compound & symmetry & case & theory & remark & result \\
\hline
a single Ru adatom on Ta(100) & - & - & r²SCAN+rVV10 & this method missed its lab check on metal adatoms & energy of adsorption from the free atom (negative for stable adsorption) -7.724 eV \\
4H-SiC & P63mc & Mg on Si's site, on the 2a site with 4 C neighbours at a mean 1.88 Å, in the growth that favours it most, with chemical potentials relative to the elements of -0.01 eV for Mg and -0.59 eV for Si & r²SCAN with HSE06 band edges + a polaron self-interaction correction & a lower state may be missing; not checked against measurements & formation energy (charge -1, Fermi level at VBM) 4.94 eV \\
OH-terminated amorphous Al$_2$O$_3$ (7.2 OH nm⁻²) & - & reaction Mo(CO)6 → Mo(CO)5* + CO at a full inhibitor layer of benzotriazole (bound by benzotriazole + OH* → C6H4N3* + H2O; 3.6 per nm²), less one molecule per cell,, 1.11 nm² slab cell, gas phase at 10 Pa & transition-state theory on rev-vdW-DF2//r²SCAN+rVV10 & not checked against measurements; one patch of a glass that a learned potential made; the slab has a lower form; with estimated vibrations & log10 of the net turnover frequency in s⁻¹ at 150 °C, neglecting competing reactions -13.1; log10 of the net turnover frequency in s⁻¹ at 250 °C, neglecting competing reactions -10.7; log10 of the net turnover frequency in s⁻¹ at 350 °C, neglecting competing reactions -9.1 \\
Pca2₁ ZrO$_2$ with Sc on 6.25% and Nb on 6.25% of the cation sites & - & zero pressure, single Zr$_{28}$Sc$_2$Nb$_2$O$_{64}$ SQS realization, lowest switching path found with all atoms free to move independently, 32 f.u. & r²SCAN+rVV10 & not checked against measurements; its saddle is one of uniform reversal & switching barrier E$_b$ 38.8 meV per formula unit \\
the gas-phase dissociation ZrCl4(AsH3)⁺ → ZrCl4 + AsH3⁺ & - & - & ωB97M-V//ωB97X-D3(BJ) & not checked against measurements & dissociation energy at 0 K 0.45 eV \\
an N vacancy near the interface of Si3N4 on the polar faces of Al0.25Ga0.75N & - & 1.4 Å into the Al0.25Ga0.75N from interface 1, the metal face, (0001), of Al0.25Ga0.75N against Si3N4, total charge +1, reaction: the N vacancy + H2 → 2 H on its cations & HSE06 + transition-state theory with a kT/h prefactor & one path at one site in one model; not checked against measurements & log10 k_−1 (k_−1 in s⁻¹, reverse step, ZPE-corrected) at 125 °C -11.5; log10 k_−1 (k_−1 in s⁻¹, reverse step, ZPE-corrected) at 400 °C -1.3 \\
amorphous Si$_3$N$_4$ with 4.3×10¹⁴ cm⁻² NH$_2$ and 4.3×10¹⁴ cm⁻² NH & - & MoO2Cl2 adsorbed on a full inhibitor layer of acetylacetone (enol) (bound by Hacac + NH2* → C5H7O2* + NH3; 3.4 per nm²), less one molecule per cell,, 1.16 nm² supercell & r²SCAN+rVV10 & not checked against measurements; one patch of a glass that a learned potential made; the slab has a lower form & energy of molecular adsorption, with negative values meaning bound -1.02 eV \\
breakup of surface-bound CH$_3$NH into an adsorbed CH$_2$NH fragment and one hydrogen adatom on the scandium/silicon-terminated (010) face of ScSi (c the shortest axis, b the longest) & - & - & rev-vdW-DF2 & - & breaking C-H bond distance at the TS 1.97 Å; abs(ν$_{imag}$) at the TS, rigid slab 649 cm⁻¹; net Bader charge of the adsorbate at the transition state -1.06 e; ZPVE correction to the forward barrier height -0.19 eV \\
clean (110) surface of InP & - & surface P atom (bonded to 3 In, and to Cl of the adsorbate; 0.4 Å below the adsorbate-free surface's top heavy atom) beside reacted Cl2 (split into Cl (on In) and Cl (on P)), θ = 0.68 nm⁻² & r²SCAN ΔSCF on r²SCAN+rVV10 geometries & its lab check passed, but had no case like this; other products may be lower & phosphorus 2p3/2 ionisation energy referred to the adsorbate-free surface's vacuum level after calibration against a single measured line 134.84 eV; ΔBE(P 2p3/2) vs. the substrate peak 1.52 eV; ΔBE_initial(P 2p3/2) vs. substrate peak 1.15 eV; P 2p3/2 core-level shift from the substrate line (final-state part only) 0.37 eV \\
gas-phase reaction CHCCHO → CHCCO + H & - & - & a collision-limit estimate on CCSD(T)//PBE0-D3(BJ) with Lindemann falloff & not checked against measurements & log10 of an upper bound on the rate constant in s⁻¹ at 300 °C, in 100 Pa of N$_2$ -18.5 \\
amorphous In-Ga oxide (In:Ga = 1:1) & - & O vacancy (charge +1; the missing O was bonded to 3 Ga; nearest metals Ga at 1.9 Å, Ga at 2.2 Å, Ga at 2.2 Å, Ga at 3.3 Å and In at 3.3 Å) & DFT (r2SCAN) & not checked against measurements; a learned potential made the glass; it may ionize in a larger cell; this form is never the stable one in HSE06 & In, Ga and H hyperfine-induced ESR width (SD of the full spectrum about its centre) 81.2 mT; square root of the second central moment of the full EPR spectrum due to In, Ga and H hyperfine interactions without the nucleus contributing most 32.8 mT; spin participation number divided by the number of atoms in the cell (N ≈ 180) 0.050 \\
amorphous InGaZnO4 with 6.9 OH per nm² & - & surface O atom (bonded to Ga and In, and to Mo of the adsorbate; 2.0 Å below the adsorbate-free surface's top heavy atom) beside intact adsorbed MoO2Cl2, coverage 0.86 per nm² & HSE06 ΔSCF on r²SCAN+rVV10 geometries & its lab check passed, but had no case like this; one small patch, and a learned potential made the glass; the surface is metastable, as it has a lower form; partly dissociated, with a bond stretched by over 18%; at best metastable, as a reacted form is lower; a bond of the surface opens & oxygen 1s ionisation energy referred to the adsorbate-free surface's vacuum level after calibration against a single measured line 535.43 eV; ΔBE(O 1s) vs. the substrate peak 0.89 eV \\
HfO$_2$ (amorphous, initially bare) after HBr adsorption to a surface coverage of 7.5 per square nanometer & - & 1.20 nm² surface cell & r²SCAN+rVV10 & a rebuilt layer, which a real surface needn't reach; one patch of a glass that a learned potential made & average Bader charge on added H atoms coordinated to 1 O 0.62 e; average H–O distance for added H with 1 bonded O neighbours 0.984 Å \\
isolated Cu adatom at the B-type step (triangular microfacet) on Ru(0001) & - & - & transition-state theory on r²SCAN+rVV10 with PBEsol's prefactor & this method missed its lab check on barriers; the program warned about an electronic state; the slab's magnetism may be an artefact & hop frequency per pathway for crossing the descending step at 25 °C 190 s⁻¹; hop frequency per pathway for crossing the descending step at 100 °C 20000 s⁻¹; hop frequency per pathway for crossing the descending step at 250 °C 3.8e+06 s⁻¹; hop frequency per pathway for crossing the descending step at 400 °C 7.1e+07 s⁻¹ \\
reaction Al(Me-amd)(C2H5)* → Al(C2H5)* + Me-amd* on Al-terminated θ-CuAl2(001) & - & Me-amd: N,N'-dimethylacetamidinate & harmonic transition-state theory on rev-vdW-DF2 & this method missed its lab check on barriers; the saddle has no imaginary mode on a rigid slab; DFT didn't follow the whole path & log10 k$_{fwd}$ (s⁻¹) at 200 °C 4.2; log10 k$_{fwd}$ (s⁻¹) at 300 °C 5.7; log10 k$_{fwd}$ (s⁻¹) at 400 °C 6.8; log10 of the reverse rate constant in s⁻¹ at 300 °C, per site at unit coverages 5.9 \\
unpassivated Ir(111) surface & - & reaction SiH2Cl* → SiH2* + Cl* (further dissociation; following SiH2Cl2 → SiH2Cl* + Cl*; the grafted Si is bonded to two Ir of the surface), 1.02 nm² surface cell & r²SCAN+rVV10 & a ligand had already left the adsorbed group, unlike in the equation; the starting fragment isn't quite the equation's & ZPE contribution to the activation energy -0.02 eV; difference in zero-point energy between products and reactants (products minus reactants) -0.01 eV \\